Simulation summary

With DFT-PBEsol, we obtain for NiTiO$_{3}$ (nickel titanium oxide) (R32, rhombohedral) (ordered, space group R32, 88% unlike pairs) (remark: not the ground state) a largest spin moment on one atom of 1.493 μB and an energy relative to the R-3 order with 25% unlike pairs of 21.36 meV/atom. Experiment gives NiTiO3 (trigonal, R-3) an ordered moment of 2.2 μB (for Ni, 4.2 K).

Calculations on TiV$_{2}$MoO$_{6}$ (titanium vanadium molybdenum oxide) (R3, rhombohedral) with vdW-DF2 (remark: doubtful) yield a largest spin moment on one atom of 1.491 μB.

Calculations on monoclinic Ca2RuSbO6 (C2/m) (on the lattice of Ca2RuBiO6) with hybrid DFT (HSE06) yield a largest spin moment on one atom of 0.865 μB.

Calculations on InZnVF$_{6}$ (indium zinc vanadium fluoride) (P312, trigonal) (FM spin arrangement) with WC yield a largest spin moment on one atom of 1.825 μB.